formula & space group & theory & result \\
\hline
LaHfPt2Al & I-4m2 & DFT (r2SCAN) & Bader volume averaged over La sites 21.8 Å3; Bader volume averaged over Hf sites 14.8 Å3; Bader volume averaged over Pt sites 30.3 Å3; Bader volume averaged over Al sites 9.2 Å3 \\
NiPdCuAl & F-43m & DFT (r2SCAN) & Bader volume averaged over Ni sites 13.9 Å3; Bader volume averaged over Pd sites 18.8 Å3; Bader volume averaged over Cu sites 11.1 Å3; Bader volume averaged over Al sites 6.2 Å3 \\
NbRhSi & Pnma & DFT (r2SCAN) & Bader volume averaged over Nb sites 13.8 Å3; Bader volume averaged over Rh sites 17.2 Å3; Bader volume averaged over Si sites 12.9 Å3 \\
Ca2RuAgN & P4/mmm & DFT (r2SCAN) & Bader volume averaged over Ca sites 13.5 Å3; Bader volume averaged over Ru sites 24.9 Å3; Bader volume averaged over Ag sites 31.1 Å3; Bader volume averaged over N sites 12.9 Å3 \\